Compound	Space group	System	Theory	Remark	Ionisation energy I at the semilocal level [eV]	χ (semilocal DFT) [eV]
Li4Cd2Sn2SeS7	P1	(100) surface	r²SCAN+rVV10	about 0.4 eV less on a face of like energy	6.61	4.42
Al2 C11 O6 Sc2 Si11	P3m1	(0001) surface plane	r²SCAN+rVV10	-	7.59	5.64
F1 H1 Hg1 O1	P212121	(010) surface plane	r²SCAN+rVV10	-	6.93	5.36
Bi2 C2 O13 Rb4 Si2	C2	(001) surface plane, against: Si	r²SCAN+rVV10	-	4.42	0.28
Li1 Na1 Te1	Pnma	(100) surface plane, against: InP	r²SCAN+rVV10	about 0.9 eV more on a face of like energy	3.60	0.54
Na1 O3 Rb1 Te1	P21/c	(011) surface plane, against: Si	r²SCAN+rVV10	-	5.01	1.00
reedmergnerite (NaSi3BO8)	-	(001) surface plane	r²SCAN+rVV10	-	8.41	2.41
Ba1 O4 Y2	Pmmn	(100) surface plane	r²SCAN+rVV10	-	2.69	-1.26
orpiment (As2S3)	P21/c	(010) surface, against: CdTe	r²SCAN+rVV10	-	5.87	4.02
M-type GdTaO4	C2/c	(010) surface plane, against: SiC	r²SCAN	-	7.71	3.14
Ca1 Cs7 F23 Te5	P-1	(010) surface plane	r²SCAN+rVV10	from the mean of two faces 1.4 eV apart; the crystal distorts in a learned potential	4.08	2.10
Ba1 O8 Rb4 Sr1 Th2	C2/m	(221) surface plane	r²SCAN	-	3.36	-0.05